Calculated properties

W(110) (clean surface), (diisopropylamino)silane adsorbed on a full inhibitor layer of aniline (bound by aniline → C6H6N* + ½ H2; 2.0 per nm²), 1.48 nm² slab cell, gas phase at 10 Pa by transition-state theory on optB88-vdW//r2SCAN+rVV10 (remark: not checked against measurements; with estimated vibrations) → log10 of the equilibrium fractional coverage by the intact molecule, ignoring reactions (250 °C) 0.0
ZnInGaO4 (space group R3m), La on Zn's site, ordered model, charge +1, no free-carrier scattering, averaged over directions by r2SCAN + T-matrix and Boltzmann transport (remark: this method missed its lab check on dopants that give free carriers; the defect's scattering is probably a little low; the real, disordered material conducts heat much less well) → lattice thermal conductivity at 300 K (1e17 defects/cm³) 24.7 W/(m K), lattice thermal conductivity at 300 K (1e18 defects/cm³) 24.2 W/(m K), lattice thermal conductivity at 300 K (1e19 defects/cm³) 21.4 W/(m K), lattice thermal conductivity at 300 K (1e20 defects/cm³) 14.3 W/(m K), lattice thermal conductivity at 300 K (1e21 defects/cm³) 6.59 W/(m K)